Simulation summary

## Br-terminated Si(100)-(2×1) (one Br per dimer atom), one impact of a neutral 5 eV H atom, incident along the normal, aimed at a point 0.1 Å from the highest Si atom, on a line that passes 0.77 Å from Br 2.1 Å above the top and 0.10 Å from Si at the top, slab at 0 K, depths below the host's highest atom, negative above it
r2SCAN molecular dynamics results
remark: one trajectory, not a mean
instantaneous separation r between the projectile and its nearest neighbour at 0.3 fs: 3.16 angstrom
instantaneous separation r between the projectile and its nearest neighbour at 2.3 fs: 2.56 angstrom
instantaneous separation r between the projectile and its nearest neighbour at 4.4 fs: 1.97 angstrom
instantaneous separation r between the projectile and its nearest neighbour at 6.4 fs: 1.41 angstrom
instantaneous separation r between the projectile and its nearest neighbour at 8.9 fs: 1.16 angstrom
instantaneous separation r between the projectile and its nearest neighbour at 11.1 fs: 1.64 angstrom